formula	system	functional	remark	result
amorphous InGaZnO4 (cooled at 3 K/ps)	In atom (bonded to 6 O; 3.90 Å from the defect) at an O vacancy holding one H (charge +1; as H on metal; the missing O was bonded to 1 In, 1 Ga and 1 Zn; nearest metals In at 1.7 Å, Ga at 2.1 Å, Zn at 2.2 Å, Zn at 2.8 Å and Ga at 3.0 Å)	DFT-r2SCAN	such values missed their lab check, which had only other elements; a learned potential made the glass	quadrupole coupling C_Q of ¹¹⁵In 162 MHz; field-gradient asymmetry η 0.56
bare NiAl(110)	C atom (bonded to F, and to 2 Ni and 2 Al of the surface) of intact adsorbed CF, coverage 1.08 per nm²	RPBE ΔSCF on r2SCAN+rVV10 geometries	its lab check passed, but had no case like this; at best metastable, as a reacted form is lower	core-level C 1s binding energy (from the Fermi level, calibrated to one measured line) 284.49 eV